Relaxed structures from a DFT study of interstitial Cu in YAl3N4 (Cm)

They can include metastable forms and reference structures, such as a clean host or a free molecule. Learned potentials proposed many of the starting structures, and made any amorphous part.

A periodic cell (Al27CuN36Y9, charge -3), relaxed in DD-RSH-CAM:
73
Lattice="0 -9.8123 0 9.1326 0 5.0285 -8.6343 -4.9061 5.0669" pbc="T T T"
N 0.22 -8.178 1.405
N 0.191 -4.913 1.419
N 0.22 -1.648 1.399
N 2.795 -9.827 2.447
Al -1.313 -8.201 2.511
Al 1.728 -8.231 2.502
Al -1.323 -4.913 2.523
Al 1.709 -4.825 2.486
Al 1.747 -1.652 2.468
Al -1.315 -1.636 2.507
Al 4.7 -9.813 2.688
N 2.81 -3.258 2.725
Al 4.724 -3.276 2.685
N 2.832 -6.53 2.788
Al 4.867 -6.547 2.789
N -4.558 -9.865 3.447
N -1.373 -9.818 3.514
N -1.375 -6.563 3.497
N -4.55 -3.411 3.467
N -1.388 -3.265 3.509
N 5.04 -8.204 3.622
N -4.545 -6.571 3.575
N 5.073 -4.894 3.611
N 5.043 -1.631 3.564
Al -5.441 -11.524 3.713
Al -5.478 -8.255 3.921
N 0.983 -11.441 4.21
N 1.003 -8.191 4.234
N 0.955 -4.903 4.22
Al 6.631 -8.205 4.514
Al 6.639 -4.906 4.53
Al 6.618 -1.65 4.486
Al 0.176 -9.822 4.634
Al 0.176 -6.551 4.603
Al 0.165 -3.262 4.614
Y 3.18 -4.894 4.73
Y 3.197 -8.087 4.84
Y 3.185 -1.676 4.769
Y -3.006 -13.075 5.062
Y -8.267 -11.441 5.057
Y -3.018 -9.841 5.068
Y -8.254 -8.198 5.077
Y -2.943 -6.572 5.089
Y -8.277 -4.913 5.076
Cu -5.529 -11.436 6.001
N 3.392 -9.805 6.074
N 3.401 -3.319 6.178
N 3.428 -6.419 6.273
N -2.58 -11.456 6.438
N -2.606 -8.213 6.421
N 6.209 -8.215 6.388
N -2.647 -4.894 6.405
N 6.207 -4.939 6.411
N 6.2 -1.647 6.37
N -0.006 -9.822 6.547
N -0.059 -6.551 6.527
N -0.038 -3.285 6.534
Al 5.164 -9.832 6.768
Al 5.246 -3.265 6.778
Al 5.273 -6.627 6.853
Al -0.854 -11.448 7.162
Al 1.842 -9.819 7.175
Al -0.886 -8.209 7.166
Al 1.738 -6.58 7.213
Al -0.91 -4.907 7.151
Al 1.765 -3.271 7.186
N 1.945 -11.466 8.083
N 1.96 -8.193 8.104
Al 3.722 -5.004 8.093
N 1.913 -4.923 8.148
N -1.135 -11.464 9.065
N -1.116 -8.185 9.063
N -1.112 -4.918 9.064

A periodic cell (Al27CuN36Y9, charge +3, net moment 2 μB), relaxed in HSE06 with forces of up to 0.19 eV/Å left:
73
Lattice="0 -9.8123 0 9.1326 0 5.0285 -8.6343 -4.9061 5.0669" pbc="T T T"
N 0.172 -8.151 1.337
N 0.172 -4.925 1.33
N 0.207 -1.625 1.354
N 2.55 -6.498 1.742
Al 1.9 -1.626 2.084
Al 1.807 -8.249 2.202
Al 1.802 -4.804 2.205
Al -1.264 -8.154 2.5
Al -1.263 -4.944 2.489
Al -1.256 -1.637 2.467
N -1.225 -9.808 3.439
N -1.193 -3.285 3.414
N 4.74 -1.647 3.448
N 4.795 -8.236 3.547
N -1.155 -6.543 3.491
N 4.794 -4.88 3.541
N -4.592 -12.96 3.929
N 7.119 -6.554 3.921
N -4.666 -10.012 3.971
N 1.328 -8.213 4.042
N -4.623 -6.571 3.969
N 1.332 -4.869 4.046
N 1.291 -1.629 3.96
Al 6.371 -1.644 4.449
Al 0.386 -9.814 4.47
Al -5.529 -8.228 4.485
Al 0.448 -6.541 4.531
Al -5.506 -4.904 4.46
Al 0.404 -3.271 4.462
Al 6.4 -8.292 4.571
Al 6.397 -4.817 4.566
Y 3.221 -1.646 4.983
Y -2.688 -9.85 5.078
Y 3.27 -8.258 5.118
Y -8.568 -8.161 5.085
Y -2.692 -6.567 5.066
Y -8.551 -4.909 5.081
Y 3.276 -4.857 5.118
Y -2.615 -3.304 5.07
Cu -5.104 -11.612 5.285
N -2.452 -11.483 6.397
N -2.567 -8.206 6.405
N 3.392 -6.56 6.358
N -2.563 -4.934 6.408
N 0.064 -3.338 6.443
N 0.074 -9.773 6.455
N -5.792 -8.191 6.542
N 6.091 -8.173 6.539
N 0.121 -6.557 6.535
N -5.787 -4.871 6.531
N 6.09 -4.941 6.53
N 3.438 -3.134 6.543
N 6.109 -1.648 6.498
N 3.446 -9.974 6.552
Al -0.704 -11.463 7.101
Al 5.288 -9.795 7.106
Al -0.869 -8.162 7.145
Al 5.088 -6.558 7.145
Al -0.866 -4.957 7.147
Al 5.287 -3.322 7.104
Al 1.725 -9.733 7.42
Al 1.719 -3.383 7.404
Al -4.017 -8.197 7.53
Al 1.891 -6.559 7.483
Al -4.015 -4.911 7.526
Al 3.549 -11.463 7.944
Al -3.301 -11.465 7.982
N 1.722 -11.471 8.216
N 2.028 -4.916 8.447
N 2.015 -8.195 8.459
N -1.357 -8.165 9.032
N -1.346 -4.939 9.036
Y 0.51 -11.446 10.06

A periodic cell (Al27CuN36Y9, charge +3, net moment 2 μB), relaxed in DD-RSH-CAM with forces of up to 0.15 eV/Å left:
73
Lattice="0 -9.8123 0 9.1326 0 5.0285 -8.6343 -4.9061 5.0669" pbc="T T T"
Y 0.046 -3.259 0.032
N 0.17 -4.937 1.324
N 0.143 -8.2 1.363
N 0.205 -1.632 1.374
N 2.482 -6.571 1.836
Al 1.894 -1.642 2.104
Al 1.809 -4.845 2.189
Al 1.755 -8.289 2.254
Al -1.276 -8.161 2.52
Al -1.254 -4.941 2.488
Al -1.249 -1.636 2.491
N -1.184 -3.29 3.421
N -1.299 -9.818 3.508
N 4.814 -8.234 3.545
N -1.155 -6.539 3.488
N 4.806 -4.895 3.53
N 4.736 -1.661 3.455
N -4.704 -9.789 3.685
N -4.547 -12.988 3.903
N -4.603 -6.524 3.944
N 1.291 -11.444 3.991
N 1.34 -4.865 4.041
N 1.293 -8.247 4.085
Al -5.554 -8.111 4.44
Al -5.493 -4.894 4.423
Al 6.383 -1.649 4.427
Al 0.34 -9.823 4.525
Al 6.429 -8.276 4.544
Al 0.446 -6.538 4.524
Al 6.408 -4.825 4.548
Al 0.413 -3.276 4.467
Y 3.226 -11.395 5.015
Y -8.596 -11.48 5.058
Y -2.885 -9.884 5.062
Y 3.267 -8.206 5.098
Y -2.678 -6.578 5.067
Y -8.538 -4.929 5.083
Y 3.286 -4.824 5.099
Y -2.594 -3.303 5.085
Cu -5.256 -12.088 5.443
N 3.391 -6.527 6.346
N -2.416 -11.458 6.385
N -2.57 -8.257 6.37
N -2.56 -4.944 6.415
N 0.114 -9.776 6.497
N -5.783 -8.207 6.518
N 6.125 -8.134 6.487
N 0.108 -6.551 6.522
N 6.098 -4.924 6.51
N 0.082 -3.326 6.457
N 3.452 -3.095 6.535
N 6.128 -1.639 6.484
N 3.475 -9.911 6.601
N -5.799 -4.901 6.556
Al 5.367 -9.756 7.006
Al -0.697 -11.445 7.096
Al -0.87 -8.183 7.125
Al 5.101 -6.534 7.118
Al -0.86 -4.954 7.147
Al 5.289 -3.315 7.085
Al 1.743 -3.343 7.41
Al 1.743 -9.717 7.466
Al -4.003 -8.206 7.527
Al 1.873 -6.526 7.459
Al -4.016 -4.914 7.525
Al -3.285 -11.468 7.958
Al 3.604 -11.464 8.05
N 1.779 -11.447 8.256
N 2.034 -4.891 8.432
N 1.989 -8.14 8.459
N -1.49 -11.455 8.973
N -1.358 -8.168 9.011
N -1.333 -4.942 9.032
